Simulation summary

Th4O4Se3S (space group I4mm)
functional: PBEsol
formation energy per atom: -3.01 eV/atom

Ga3Pd7 (space group C2/m), (010) facet, t_film = 8.2 Å
functional: vdW-DF
vacuum work function: 4.56 eV